Simulation summary

When the gas-phase silylation Rh(CH2CHCHCH2)Cp + SiH4 → Rh(CH2CHCHCH2)(SiH3) + CpH is calculated with PBE0-D3(BJ)//ωB97X-D3(BJ) (remark: not checked against measurements), the enthalpy of reaction at 298 K is 181.4 kJ mol⁻¹. When the gas-phase oxidative addition Ru(CH3)Cp(CO) + Si2H6 → Ru(SiH3)2(CH3)Cp(CO) is calculated with PW6B95-D3(BJ)//ωB97X-D3(BJ) (remark: the same calculation in ωB97M-V missed its lab check on transition metals' reaction enthalpies), the enthalpy of reaction at 298 K is -179.0 kJ mol⁻¹. We ran PW6B95-D3(BJ)//ωB97X-D3(BJ) on the metathesis reaction ScCl3 + SiH(CH3)3 → ScHCl2 + SiCl(CH3)3 in the gas phase (remark: not checked against measurements) and found that its enthalpy of reaction at 298 K is 108.5 kJ mol⁻¹. We ran ωB97M-V//ωB97X-D3(BJ) on InF3 + SiH4 → In(SiH3)F2 + HF (silylation, gas phase) (remark: not checked against measurements) and found that its enthalpy of reaction at 298 K is -20.2 kJ mol⁻¹, its ΔGr at 1 bar and 100 °C is -24.8 kJ mol⁻¹, its ΔGr at 1 bar and 200 °C is -25.8 kJ mol⁻¹, its ΔGr at 1 bar and 300 °C is -26.9 kJ mol⁻¹ and its ΔGr at 1 bar and 400 °C is -28.1 kJ mol⁻¹. We ran rev-vdW-DF2//PBE0-D3(BJ) on the gas-phase reaction Pt(CH3)2(cod) → Pt(CH3)(cod) + CH3 (cod: 1,5-cyclooctadiene) (remark: not checked against measurements) and found that its reaction enthalpy at 298 K is 295.5 kJ mol⁻¹. We ran r²SCAN-D4//ωB97X-D3(BJ) on the abstraction reaction TaI5 + SiCl3 → TaI4 + SiCl3I in the gas phase (remark: the same calculation in ωB97M-V missed its lab check on transition metals' reaction enthalpies; strong spin-orbit coupling is left out) and found that its enthalpy of reaction at 298 K is -108.7 kJ mol⁻¹. We ran r²SCAN-D4//PBE0-D3(BJ) on the gas-phase reaction CH3NHCH2CH2N(CH3)CH3 → CH3NHCHCH2 + HN(CH3)2 (remark: not checked against measurements) and found that its reaction enthalpy at 298 K is 40.5 kJ mol⁻¹. We ran r²SCAN-D4//PBE0-D3(BJ) on the gas-phase reaction WO2I2 → WO2I + I (remark: not checked against measurements) and found that its reaction enthalpy at 298 K is 315.9 kJ mol⁻¹. When the gas-phase reaction SnMe3(nPr) → SnHMe3 + propene is calculated with ωB97M-V//PBE0-D3(BJ) (remark: not checked against measurements), the reaction enthalpy at 298 K is 96.4 kJ mol⁻¹, the reaction Gibbs free energy at 298 K and 1 bar is 49 kJ mol⁻¹, the reaction Gibbs free energy at 500 K and 1 bar is 15 kJ mol⁻¹ and the reaction Gibbs free energy at 700 K and 1 bar is -19 kJ mol⁻¹. We ran ωB97M-V//ωB97X-D3(BJ) on the gas-phase reaction Mo(CO)5 + Si(OH)(NH2)3 → MoH(OSi(NH2)3)(CO)5 (second reactant: a molecular model of a silanol on nitride; surface modeled: silicon nitride) (remark: not checked against measurements; the pair has a much lower bound form, so the molecule may stay on the site instead; the product's new H bridges the metal and a ligand's carbon) and found that its enthalpy of reaction at 298 K is 18.7 kJ mol⁻¹, its ΔGr at 1 bar and 100 °C is 85.7 kJ mol⁻¹, its ΔGr at 1 bar and 200 °C is 104.6 kJ mol⁻¹, its ΔGr at 1 bar and 300 °C is 123.6 kJ mol⁻¹ and its ΔGr at 1 bar and 400 °C is 142.5 kJ mol⁻¹. We ran optB88-vdW//PBE0-D3(BJ) on the gas-phase reaction Al(iPr-amd)(C2H5)2 → Al(CH3CH(CH3)NC(CH2)NCH(CH3)CH3)(C2H5) + C2H6 (iPr-amd: N,N'-diisopropylacetamidinate) (remark: not checked against measurements) and found that its reaction enthalpy at 298 K is 133.6 kJ mol⁻¹. We ran CCSD(T)//PBE0-D3(BJ) on the gas-phase reaction ZrCl3(NHEt) → ZrHCl3 + HN=CHMe (remark: not checked against measurements) and found that its reaction enthalpy at 298 K is 222.0 kJ mol⁻¹. When the gas-phase conversion of Ru(trimethylenemethane)(CO)2 to RuH(SiH3)(trimethylenemethane)(CO)2 by oxidative addition of SiH4 (tmm: trimethylenemethane) is calculated with PBE0-D3(BJ)//ωB97X-D3(BJ) (remark: the same calculation in ωB97M-V missed its lab check on transition metals' reaction enthalpies; a species has a lower, rearranged form; the bond is only partly broken in the product), the enthalpy of reaction at 298 K is -106.5 kJ mol⁻¹. When the gas-phase ligand exchange RhCl(CO)2 + SiH3N(CH3)2 → Rh(N(CH3)2)(CO)2 + SiH3Cl is calculated with PW6B95-D3(BJ)//ωB97X-D3(BJ) (remark: not checked against measurements), the enthalpy of reaction at 298 K is 25.3 kJ mol⁻¹. When the gas-phase reaction C2H4 → C2H2 + H2 is calculated with r²SCAN+rVV10//PBE0-D3(BJ) (remark: not checked against measurements), the reaction enthalpy at 298 K is 192.8 kJ mol⁻¹. We ran CCSD(T)//ωB97X-D3(BJ) on the gas-phase oxidative addition of CH3CH2I to Ru(CO)3 to form Ru(C2H5)I(CO)3 (remark: the same calculation in ωB97M-V missed its lab check on transition metals' reaction enthalpies) and found that its enthalpy of reaction at 298 K is -224.7 kJ mol⁻¹. When the gas-phase reaction tmeda → 2 CH3N(CH2)CH3 (tmeda: tetramethylethylenediamine) is calculated with PBE0-D3(BJ) (remark: not checked against measurements), the reaction enthalpy at 298 K is 279.8 kJ mol⁻¹ and the reaction entropy ΔS at T = 298 K and p = 1 bar is 212 J/(mol K). We ran PW6B95-D3(BJ)//ωB97X-D3(BJ) on the metathesis reaction Co(CH2CHCH2)(CO)3 + Zn(C2H5)2 → Co(C2H5)(CO)3 + Zn(CH2CHCH2)(C2H5) in the gas phase (remark: not checked against measurements) and found that its enthalpy of reaction at 298 K is 77.3 kJ mol⁻¹. We ran ωB97M-V//PBE0-D3(BJ) on the gas-phase reaction GaH2(iBu) → GaH + isobutane (remark: not checked against measurements) and found that its reaction enthalpy at 298 K is 40.5 kJ mol⁻¹, its reaction Gibbs free energy at 298 K and 1 bar is 2 kJ mol⁻¹, its reaction Gibbs free energy at 500 K and 1 bar is -25 kJ mol⁻¹ and its reaction Gibbs free energy at 700 K and 1 bar is -50 kJ mol⁻¹. We ran PW6B95-D3(BJ)//ωB97X-D3(BJ) on the gas-phase reaction SiCl(CH3)3 + Si(O)(OSiH3)2 → Si(CH3)3(OSiCl(OSiH3)2) (second reactant: a molecular model of a silanone, which is an Si=O; surface modeled: silica) (remark: not checked against measurements) and found that its enthalpy of reaction at 298 K is -303.6 kJ mol⁻¹. We ran CCSD(T)//PBE0-D3(BJ) on the gas-phase reaction Nb(CH3O)5 → NbH(CH3O)4 + HCHO (remark: not checked against measurements) and found that its reaction enthalpy at 298 K is 204.0 kJ mol⁻¹. When the metathesis reaction GaF3 + AlH(CH3)2 → GaHF2 + Al(CH3)2F in the gas phase is calculated with r²SCAN-D4//ωB97X-D3(BJ) (remark: not checked against measurements), the enthalpy of reaction at 298 K is -144.4 kJ mol⁻¹. When the gas-phase reaction Ta(NtBu)H(NMe2)2 → Ta(NtBu)(NMe2) + HNMe2 is calculated with r²SCAN-D4//PBE0-D3(BJ) (remark: not checked against measurements), the reaction enthalpy at 298 K is 344.7 kJ mol⁻¹. When the gas-phase reaction CoI2 → CoI + I is calculated with PBE0-D3(BJ) (remark: not checked against measurements; spin-orbit coupling is treated only roughly), the reaction enthalpy at 298 K is 285.6 kJ mol⁻¹ and the reaction entropy ΔS at T = 298 K and p = 1 bar is 122 J/(mol K). When the gas-phase reaction GaCl2(NHtBu) → GaCl2(NH2) + Me2C=CH2 is calculated with ωB97M-V//PBE0-D3(BJ) (remark: not checked against measurements), the reaction enthalpy at 298 K is 63.8 kJ mol⁻¹, the reaction Gibbs free energy at 298 K and 1 bar is 12 kJ mol⁻¹, the reaction Gibbs free energy at 500 K and 1 bar is -25 kJ mol⁻¹ and the reaction Gibbs free energy at 700 K and 1 bar is -63 kJ mol⁻¹. When the metathesis reaction Zn(C2H5)2 + AlI3 → Zn(C2H5)I + Al(C2H5)I2 in the gas phase is calculated with PW6B95-D3(BJ)//ωB97X-D3(BJ) (remark: not checked against measurements), the enthalpy of reaction at 298 K is -52.7 kJ mol⁻¹. When the gas-phase reaction Al(dmap)3 + H2O → Al(OH)(dmap)2 + Hdmap (dmap: 1-dimethylamino-2-propoxo) is calculated with r²SCAN-D4//PBE0-D3(BJ) (remark: not checked against measurements), the reaction enthalpy at 298 K is -6.5 kJ mol⁻¹. When the gas-phase reaction Al(N(CH3)2)2Cl → Al(N(CH3)2)2 + Cl is calculated with r²SCAN-D4//PBE0-D3(BJ) (remark: not checked against measurements), the reaction enthalpy at 298 K is 498.0 kJ mol⁻¹. When AlH(CH3)2 + SiHCl3 → AlH(SiCl3)(CH3) + CH4 (silylation, gas phase) is calculated with ωB97M-V//ωB97X-D3(BJ) (remark: not checked against measurements), the enthalpy of reaction at 298 K is -5.3 kJ mol⁻¹, the ΔGr at 1 bar and 100 °C is 1.3 kJ mol⁻¹, the ΔGr at 1 bar and 200 °C is 3.8 kJ mol⁻¹, the ΔGr at 1 bar and 300 °C is 6.4 kJ mol⁻¹ and the ΔGr at 1 bar and 400 °C is 9.2 kJ mol⁻¹. We ran PW6B95-D3(BJ)//ωB97X-D3(BJ) on the metathesis reaction TaCl5 + AlH(CH3)2 → TaHCl4 + Al(CH3)2Cl in the gas phase (remark: not checked against measurements) and found that its enthalpy of reaction at 298 K is -48.8 kJ mol⁻¹. We ran CCSD(T)//PBE0-D3(BJ) on the gas-phase reaction Bi(OiPr)3 + NH3 → Bi(NH2)(OiPr)2 + iPrOH (remark: not checked against measurements) and found that its reaction enthalpy at 298 K is 40.3 kJ mol⁻¹. When the gas-phase reaction BHCl2 → BCl + HCl is calculated with CCSD(T)//PBE0-D3(BJ) (remark: not checked against measurements), the reaction enthalpy at 298 K is 331.1 kJ mol⁻¹.